DFT results

formula; case; theory; remark; (+/2+) CTL above the VBM [eV]; (+/2+) CTL below the CBM [eV]; (0/+) CTL above the VBM [eV]; (0/+) CTL below the CBM [eV]
zincblende CdS; S_{Cd}; HSE06; further charges may be stable; 0.22; 1.89; 0.91; 1.19